| Compound | Symmetry | Functional | Imaginary part of the interband dielectric function averaged over 800–2500 nm | Average 700–1350 nm optical absorption per particle volume for a small spherical nanoparticle in water [μm² per μm³] | Average 400–700 nm optical absorption per particle volume for a small spherical nanoparticle in water [μm² per μm³] |
|---|---|---|---|---|---|
| V5GaC2 | Immm | r2SCAN+rVV10 | 44.9 | 4.7 | 13.1 |